| Formula | Symmetry | Case | Functional | Remark | Result |
|---|---|---|---|---|---|
| PtF4 adsorbed on Si-terminated PtSi(011) (axes b < a < c) precovered with 12.7 Pt per nm² | - | A = 1.58 nm² | rev-vdW-DF2 | the surface itself rearranges; the layer rearranges into a lower form than its reference; an adsorbed state may be short-lived; the layer is metastable | net Bader charge of the adsorbate -1.08 e; adsorption-induced work function change 0.55 eV; highest-frequency harmonic mode of the adsorbate 516 1/cm |
| aqueous conversion of [Co(C3H4N2)2(OH)(H2O)2]⁺ (trigonal bipyramidal, quartet, ligand bound by 2 ring N, protonated at ring N ×2) to [Co(C3H4N2)2(OH)(H2O)]⁺ (tetrahedral, quartet, ligand bound by 2 ring N, protonated at ring N ×2) | - | balanced by liquid water; ligand, in any protonation state: imidazole | ωB97M-V/SMD//B3LYP-D4 with no outer waters | not checked against measurements | ΔG⦵ at 25 °C -6.5 kJ/mol |
| amorphous SiO_x network with stoichiometry x = 1.75 (represented by Si40O70) | - | one triplet O2 molecule, at one cell's bottleneck, in a ring of 8 Si and 8 O atoms, centred 2.3 Å from the nearest atom of the undisturbed glass, closest contact O to O 2.65 Å | rev-vdW-DF2 on r2SCAN+rVV10 geometries | not checked against measurements; the glass is a bond-switching model; the search can miss sites where the gas takes an electron or reacts | permeation energy barrier ΔE_perm (top of the easiest pathway through the glass, with the free gas as zero) 0.23 eV; diffusion barrier (highest point on the lowest-barrier path through the glass, relative to the lowest-energy site) 0.50 eV |
| SiO2/Si0.75Ge0.25(001) system with the in-plane lattice parameter fixed to that of Si | - | Ge atom (bonded to 3 Si at 2.39 to 2.47 Å; 2.0 Å from the defect's centre; 6.6 Å into the Si0.75Ge0.25 from the interface) at a Ge vacancy (charge -1; spin moment 1 μB; 7.7 Å into the Si0.75Ge0.25 from the interface) in a stack | PBEsol ΔSCF on HSE06 geometries | atoms' shifts narrowly missed their lab check; one small model of the interface; the alloy is an ordered stand-in | germanium 2p chemical shift excluding final-state screening, referred to the average photoemission line inside the Si0.75Ge0.25 without the defect -0.51 eV; total Ge 2p BE shift minus its initial-state part (ref. mean line inside defect-free Si0.75Ge0.25) -0.17 eV |
| amorphous LaAlO3 network | - | one H2O molecule | transition-state theory on PBE0-D3(BJ) on r2SCAN+rVV10 geometries | not checked against measurements; a learned potential made the glass; may hold only below about 10^-5 Pa; for the intact gas, which may also react with the glass; may be too low, as a cell with no path isn't counted; uncertain by an order of magnitude or more; a real film may be far more permeable; in some cells the gas reacts beyond the saddle, or one of the path's saddles is unconfirmed, so the barrier may be too low, or a lower path may be missing | log10 permeation coefficient in mol/(m·s·Pa), 25 °C, low-pressure limit, single-cell median -43.7 |
| H-covered (000-1) surface of InN | - | reaction SiH2(g) + H* → SiH3* (insertion in a surface bond) at a surface N atom, three out of four top-layer atoms carry H, 1.30 nm² simulation cell | r2SCAN+rVV10 | not checked against measurements; a higher saddle may lie on the way; a lower path may exist | surface reaction barrier from the adsorbed reactant, E_act 3.56 eV; reverse activation barrier Ea(rev) 3.17 eV |
| bare beta-Ga2O3 (010) | - | band of the rock of CH3 bonded to Si (the highest in wavenumber of 3 such; 3 modes per cell) at the reacting site after the step SiMe3(NMe2) → SiMe3* + NMe2*, simulation cell of 1.4 nm² | PBEsol | not checked against measurements; the product may have lower forms; rough, from few k-points | total in-plane IR intensity per cell (both components added) 470 km/mol |
| Rh | No. 225 | compressive loading in the [110] direction, uniaxial stress state | PBEsol | past the first instability in r2SCAN | σ_true (compression positive) at compressive strain ε = 12% 92.1 GPa; σ_true (compression positive) at compressive strain ε = 14% 109.8 GPa; σ_true (compression positive) at compressive strain ε = 16% 124.8 GPa; σ_true (compression positive) at compressive strain ε = 18% 138.9 GPa; σ_true (compression positive) at compressive strain ε = 19% 134.8 GPa; σ_true (compression positive) at compressive strain ε = 20% 142.8 GPa |
| Cl/Si(100)-(2×1) (1 ML, one Cl per dimer atom) | - | S atom (in F2S, which has no bond to the surface; bonded to 2 F) of reacted SF4 (split into F2S (with no bond to the surface) and 2 × F (on Si)), adsorption density 0.85 nm⁻² | r2SCAN ΔSCF on r2SCAN+rVV10 geometries | its lab check passed, but had no case like this; other products may be lower; less sure, as electrons probably drifted into a level that the hole pulls down | BE(S 2p3/2) relative to E_vac of the surface prior to adsorption (single-line experimental calibration) 171.57 eV |
| CC(O)O(ads) → CO2(ads) + C(ads) on Pt(111) | - | - | r2SCAN+rVV10//rev-vdW-DF2 | the same calculation in rev-vdW-DF2 missed its lab check | ETS − EIS, with the adsorbed reactant as initial state 0.58 eV |
| second transition state in the aqueous cleavage of the Si-O bond of Si(OH)3-OC(O)CH3 (a cluster model of deposited SiO2) by F⁻ | - | 3 further explicit waters, etchant at 1 mol/L, associative path; at this point: Si-O breaks | ωB97M-V/SMD//B3LYP-D4 | - | WBI(Si–O_leaving) 0.24; central Si atomic charge (IAO) 1.94 e; IAO-derived partial atomic charge on the O being displaced -0.67 e |
| reaction Ru(CH2CHCHCH2)(PhEt)* → Ru(cyclo[C(CHCH3)CHCHCHCHCH])(CH2CHCHCH2)* + H* on Ru(0001) precovered with 7.5 CO per nm² | - | 1.59 nm² cell, PhEt: ethylbenzene | harmonic transition-state theory on RPBE//rev-vdW-DF2 | may be too fast, as any rise to the separated fragments isn't counted | log10(reaction probability per collision from the gas) at 300 °C, site blocking by the layer ignored -40.1 |
| NbSi2 | No. 180 | B trapped at a vacancy of Nb, B adjacent to 4 Si | PBEsol on rescaled r2SCAN geometries | not checked against measurements | binding energy of interstitial boron to the vacancy excluding ZPE (positive for attraction) 0.46 eV; B–vacancy binding energy (relative to interstitial B, positive for attraction, with r2SCAN ZPE correction) 0.46 eV |
| perovskite BaTiO3 with 1 Zn for Ti and 2 Nb for Ti in 8 formula units | - | lowest arrangement found, stress-free, space group Cm | DD-PBE0 on r2SCAN+rVV10 geometries | not checked against measurements | computed band gap 3.50 eV |
| α-SiO2 (cristobalite) (101) functionalized with 4.9 NH2 groups per nm² | - | etch step (*O)SiF3 + HF(g) + NH3(g) → *OH + NH3(g) + SiF4(g) (HF breaking the last Si-O back bond, with NH3 as the proton's relay; once the site has reacted with 2 HF), in-plane cell area of 1.63 nm² | HSE06-D3(BJ)//r2SCAN+rVV10 with a CCSD(T) cluster correction | r2SCAN+rVV10 missed its lab check on barriers; the surface is metastable, as it has a lower form | activation energy, Ea, relative to an intermediate 0.74 eV; ETS (relative to separated reactants) -0.57 eV; backward barrier from a reaction intermediate 0.69 eV |
| clean (0001) surface of β-Si3N4 | - | Cl atom (bonded to Si of the surface; one of 2 alike) of reacted Cl2 (split into 2 × Cl (on Si)), adsorption density 0.67 nm⁻² | HSE06 ΔSCF on r2SCAN+rVV10 geometries | its lab check passed, but had no case like this; the surface is metastable, as it has a lower form; other products may be lower | BE(Cl 2p3/2) relative to E_vac of the surface prior to adsorption (single-line experimental calibration) 204.75 eV |